Simulation summary

r2SCAN on HSE06 geometries run on ordered Hf₀.₅Zr₀.₅O₂ in Pc, La_Zr-W_Hf complex, polar orthorhombic phase, Hf and Zr in alternate (001) planes, charge 0, spin 1/2, about C1 symmetry, nucleus: O with 1 W at 1.94 Å, 1 Zr at 2.24 Å and 1 Hf at 2.25 Å, 1.94 Å from the atom with the most spin (remark: in a test radical the isotropic part was over 25% off the all-electron value) finished: isotropic ¹⁷O hyperfine coupling a = -5.12 MHz, axial ¹⁷O hyperfine coupling b (A∥ = a + 2b) = -8.81 MHz
HSE06 run on monoclinic HfO2 in P21/c, Zr on Hf's site next to interstitial Cu, charge +2, spin 1/2, about C1 symmetry, nucleus: O with 1 Cu at 1.91 Å and 3 Hf at 2.15 to 2.21 Å, 1.91 Å from the atom with the most spin finished: isotropic ¹⁷O hyperfine coupling a = -39.6 MHz, axial ¹⁷O hyperfine coupling b (A∥ = a + 2b) = -16.3 MHz, quadrupole coupling eQVzz/h of ¹⁷O = -3.26 MHz, field-gradient asymmetry η = 0.88, net spin on the atom (in its Voronoi cell) = 0.089 electrons, net s spin on the atom (in its PAW sphere) = 0.005 electrons
DD-PBE0 on HSE06 geometries run on wurtzite zinc monoxide in P6₃mc, Ag_Zn-V_O complex, charge +2, spin 1/2, about Cs symmetry, nucleus: O with 3 Zn at 1.94 to 2.00 Å and 1 Ag at 2.04 Å, 2.04 Å from the atom with the most spin, mean of 2 alike finished: isotropic ¹⁷O hyperfine coupling a = -17.4 MHz, axial ¹⁷O hyperfine coupling b (A∥ = a + 2b) = -22.8 MHz, quadrupole coupling eQVzz/h of ¹⁷O = -2.24 MHz, net spin on the atom (in its Voronoi cell) = 0.135 electrons
r2SCAN on HSE06 geometries run on corundum (aluminum(III) oxide), Ge_Al-La_Al complex, charge 0, spin 1/2, about C1 symmetry, nucleus: O with 3 Al at 1.84 to 1.96 Å and 1 Ge at 1.94 Å, 1.94 Å from the atom with the most spin (remark: this charge is never the stable one; in a test radical the isotropic part was over 25% off the all-electron value) finished: isotropic ¹⁷O hyperfine coupling a = -144 MHz, axial ¹⁷O hyperfine coupling b (A∥ = a + 2b) = -23.4 MHz
HSE06 run on monoclinic zirconium(IV) oxide, substitutional vanadium impurity at the Zr site, charge -1, spin 1, about C1 symmetry, nucleus: O with 3 Zr at 2.13 to 2.26 Å and 1 V at 2.19 Å, 2.19 Å from the atom with the most spin finished: isotropic ¹⁷O hyperfine coupling a = 1.99 MHz, axial ¹⁷O hyperfine coupling b (A∥ = a + 2b) = 0.95 MHz, quadrupole coupling eQVzz/h of ¹⁷O = -1.00 MHz, field-gradient asymmetry η = 0.72, net spin on the atom (in its Voronoi cell) = 0.013 electrons, net s spin on the atom (in its PAW sphere) = -0.001 electrons
r2SCAN on HSE06 geometries run on rock-salt magnesium monoxide, N_O-Ti_Mg complex, charge +2, spin 1/2, about C2v symmetry, nucleus: O with 6 Mg at 2.09 to 2.16 Å, 2.91 Å from the atom with the most spin, mean of 2 alike (remark: in a test radical the isotropic part was over 25% off the all-electron value) finished: isotropic ¹⁷O hyperfine coupling a = -13.2 MHz, axial ¹⁷O hyperfine coupling b (A∥ = a + 2b) = -10.9 MHz
DD-PBE0 on HSE06 geometries run on rutile TiO2 in P42/mnm, Mg on Ti's site next to Mg on Ti's site, charge -1, spin 1/2, about C1 symmetry, nucleus: O with 1 O at 1.32 Å, 2 Mg at 2.03 to 2.25 Å and 1 Ti at 2.56 Å, 1.32 Å from the atom with the most spin (remark: this charge is never the stable one) finished: isotropic ¹⁷O hyperfine coupling a = -30.2 MHz, axial ¹⁷O hyperfine coupling b (A∥ = a + 2b) = -76.9 MHz, net spin on the atom (in its Voronoi cell) = 0.436 electrons
r2SCAN on HSE06 geometries run on β-gallium sesquioxide, Ca_Ga-Hᵢ complex, charge +1, spin 1/2, on the Ga site with 6 O at a mean 2.00 Å, about C1 symmetry, nucleus: O with 3 Ga at 1.84 to 1.98 Å, 2.78 Å from the atom with the most spin (remark: in a test radical the isotropic part was over 25% off the all-electron value) finished: isotropic ¹⁷O hyperfine coupling a = -20.6 MHz, axial ¹⁷O hyperfine coupling b (A∥ = a + 2b) = -18.1 MHz